{"formula": "fcc Al(110) on top of rhombohedral In6WO12(11-20), coincidence cell 3", "xc": "r2SCAN+rVV10", "shortest film–substrate distance [angstrom]": 1.77, "interface dipole potential [eV]": 0.902}
{"formula": "cubic TiW(110) [bcc (110)] on top of cubic ScNiBi(110)", "xc": "r2SCAN+rVV10", "remark": "this method failed a lab check: work of separation", "work of separation [J/m^2]": 3.51}